Simulation summary

CaMg2Au4 in Immm, No. 71 / DFT (r2SCAN) / volume per atom 20.4 Å³ per atom
RbF in Pm-3m / r2SCAN + spin-orbit coupling / r2SCAN+SOC band gap 7.24 eV [observed: RbF (Fm-3m): band gap = 10.4 eV]
RbY(SeO3)2 in Pnma, No. 62 / DFT (r2SCAN) / computed bandgap energy 4.77 eV
Ba2NiCuZn6 in Fm-3m, No. 225 / DFT (r2SCAN) / 3d orbital population per Zn atom (occupied states) 10 / mean energy of the filled zinc 3d states measured from the Fermi level -7.41 eV
Sr3Pt2Cu4 in C2/m, No. 12 / DFT (r2SCAN) / strontium 4d density of states at the Fermi energy per eV per strontium atom 0.30 / platinum 5d density of states at the Fermi energy per eV per platinum atom 0.21 / copper 3d density of states at the Fermi energy per eV per copper atom 0.097
Mg3BiSb in P2_1/m, No. 11 / r2SCAN + spin-orbit coupling / spin splitting ΔEVB 0.00 meV / coefficient α of the SOC-induced valence-band spin splitting 0.00 eV Å / conduction-band spin splitting 0.00 meV / conduction band spin splitting parameter αc 0.00 eV Å
V3MoRu2 in P4/mmm, No. 123, 99Ru Mössbauer resonance / DFT (r2SCAN) / Ru isomer shift δ (vs. Ru metal) 0.06 mm/s / e²qQ for Ru -0.22 mm/s / electric field gradient Vzz at Ru -2.86 ×10²¹ V/m² / (Vxx − Vyy)/Vzz at the Ru site 0.00
Ba9In4H in I4/m, No. 87 / DFT (r2SCAN) / 5p orbital population per Ba atom (occupied states) 6.0 / mean energy of the filled barium 5p states measured from the Fermi level -14.30 eV / 5s orbital population per In atom (occupied states) 1.7 / mean energy of the filled indium 5s states measured from the Fermi level -4.78 eV / 5p orbital population per In atom (occupied states) 3.4 / mean energy of the filled indium 5p states measured from the Fermi level -0.66 eV
C2H6O2 in P2_12_12_1, No. 19 / r2SCAN+rVV10 / 2p orbital population per C atom (occupied states) 2.7 / occupied C 2p band center relative to the valence band maximum -4.70 eV / 1s orbital population per H atom (occupied states) 0.6 / occupied H 1s band center relative to the valence band maximum -4.85 eV / 2p orbital population per O atom (occupied states) 4.7 / occupied O 2p band center relative to the valence band maximum -3.26 eV
Pb2Gd2O7 in Fd-3m, 155Gd Mössbauer spectrum / DFT (r2SCAN) / δ(Gd) relative to the SmPd3 source 0.59 mm/s / e²qQ for Gd -6.07 mm/s / electric field gradient Vzz at Gd -13.8 ×10²¹ V/m² / (Vxx − Vyy)/Vzz at the Gd site 0.00
Rb2PdPt2S4 in Fmmm, No. 69 / r2SCAN+rVV10 / distance to the convex hull 5 meV per atom / cohesive energy per atom 4.25 eV atom⁻¹ / ρ 6.02 g/cm3 / ΔEf with SOC -0.829 eV atom⁻¹
Na2Be2F7 in C2/m, No. 12 / DFT (r2SCAN) / net magnetization 0.09 μB per atom
Nb3ZnN in Cmcm, No. 63 / DFT (r2SCAN) / nearest-neighbour Nb–N distance 2.15 Å / nearest-neighbour Nb–Zn distance 2.65 Å
Cu3PdBr8 in C2/m, No. 12 / r2SCAN+U+rVV10 / average Bader volume per Cu atom 12.5 Å³ / average Bader volume per Pd atom 18.1 Å³ / average Bader volume per Br atom 31.6 Å³
K2Na3TlO4 in Pnnm, No. 58 / DFT (r2SCAN) / distance to the convex hull 6 meV per atom / cohesive energy per atom 3.16 eV atom⁻¹ / ρ 4.08 g/cm3 / ΔEf with SOC -1.316 eV atom⁻¹
CaYPdZn in Amm2, No. 38 / DFT (r2SCAN) / 4d orbital population per Y atom (occupied states) 2.1 / mean energy of the filled yttrium 4d states measured from the Fermi level -1.87 eV / 4d orbital population per Pd atom (occupied states) 9.5 / mean energy of the filled palladium 4d states measured from the Fermi level -3.35 eV / 3d orbital population per Zn atom (occupied states) 10 / mean energy of the filled zinc 3d states measured from the Fermi level -7.47 eV